| Formula | Space group | Functional | Electronic permittivity |
|---|---|---|---|
| Mg7Si3O13 | No. 218 | DFT (r2SCAN) | 2.52 |